La2Pd4Zn3Hg (space group C222)
functional: GGA-PBEsol
bulk modulus K: 97 GPa

FeIr3Ga2 (space group P4/mmm)
functional: PET-OMat-S (machine-learned potential)
bulk modulus K: 225 GPa

LaRh₂Pt₃ (space group Cmmm)
functional: r²SCAN
bulk modulus K: 191 GPa

MgCdSeTe (space group I2₁2₁2₁)
functional: MACE-MPA-0+D3(BJ) (machine-learned potential)
bulk modulus K: 43 GPa

Sr₄BiTe₂Br (space group I4/mmm)
functional: GGA-PBEsol
bulk modulus K: 31 GPa

BaCa3Mg4P4H4 (space group I4mm)
functional: PET-OMat-S (machine-learned potential)
bulk modulus K: 43 GPa

RhPd3As8 (space group R-3)
functional: SevenNet-0 (machine-learned potential)
bulk modulus K: 121 GPa

Fe₂Rh₆B (space group Fm3̄m)
functional: PET-OMat-S (machine-learned potential)
bulk modulus K: 245 GPa

Zr₃Ta₂C₅ (space group C2/m)
functional: GGA-PBEsol
bulk modulus K: 279 GPa

AuCu4Zn4 (space group I4/mmm)
functional: SevenNet-l3i5 (machine-learned potential)
bulk modulus K: 119 GPa

Ti₈Mo₄Ni₃Rh (space group Pm3̄m)
functional: PET-OMat-S (machine-learned potential)
bulk modulus K: 170 GPa

Pd2PtSn2 (space group Cmc21)
functional: PET-OMat-S (machine-learned potential)
bulk modulus K: 124 GPa

Ta₆PdPt (space group Pm3̄)
functional: r²SCAN
bulk modulus K: 231 GPa

SrCa₃Hf₄Sb₈ (space group R3̄m)
functional: PET-OMat-S (machine-learned potential)
bulk modulus K: 56 GPa

In₂GaAl₃N₆ (space group Pm)
functional: GGA-PBEsol
bulk modulus K: 174 GPa

MnAl₂Ga (space group P4₂/mnm)
functional: MACE-MPA-0 (machine-learned potential)
bulk modulus K: 96 GPa